* elemental silicon, Zn-Zn pair (Zn_Si–Zn_Si), charge 0, spin 1, about D3d symmetry, nucleus: Si with 4 Si at 2.36 Å, 2.36 Å from the atom with the most spin, mean of 6 alike: DD-PBE0 on HSE06 geometries (remark: the ground state is unsure; probably depends on the cell's size) site spin magnetisation (Voronoi-cell integration) 0.010 electrons
* 4H-SiC in P63mc, F on C's site next to N on C's site, 4H polytype, charge +1, spin 1/2, on the hexagonal site of C and the quasi-cubic site of C, about C1 symmetry, nucleus: Si with 3 C at 1.87 to 1.99 Å, 3.11 Å from the atom with the most spin: PBEsol on HSE06 geometries (remark: this charge is never the stable one) site spin magnetisation (Voronoi-cell integration) 0.071 electrons
* monoclinic hafnium(IV) oxide, interstitial Ti, charge +3, spin 1/2, about C1 symmetry, nucleus: Hf with 7 O at 2.02 to 2.27 Å and 1 Ti at 2.69 Å, 2.69 Å from the atom with the most spin: PBEsol on HSE06 geometries site spin magnetisation (Voronoi-cell integration) 0.055 electrons
* α-quartz SiO2 in P3221, F on O's site next to P on Si's site, charge -1, spin 1/2, about C1 symmetry, nucleus: Si with 4 O at 1.59 to 1.63 Å, 4.38 Å from the atom with the most spin: HSE (remark: this charge is never the stable one) site spin magnetisation (Voronoi-cell integration) 0.007 electrons, atomic s spin population ρs (PAW sphere) 0.004 electrons, l = 1 component of the spin population in the atom's PAW sphere 0.004 electrons
* beta-trisilicon tetranitride in No. 176, interstitial Fe, charge +2, spin 2, about Ci symmetry, nucleus: Si with 4 N at 1.72 to 1.78 Å, 3.47 Å from the atom with the most spin, mean of 2 alike, the 3rd highest in isotropic coupling's size of 3 such: r2SCAN on HSE06 geometries site spin magnetisation (Voronoi-cell integration) 0.002 electrons
* zinc-blende Si0.5Ge0.5, germanium–silicon divacancy (v_Ge–v_Si), an ordered alloy, charge +1, spin 1/2, about Cs symmetry, nucleus: Si with 3 Ge at 2.42 to 2.54 Å, 3.65 Å from the atom with the most spin, mean of 2 alike: HSE site spin magnetisation (Voronoi-cell integration) 0.018 electrons, atomic s spin population ρs (PAW sphere) 0.003 electrons, d-projected spin magnetization within the atom's PAW sphere 0.002 electrons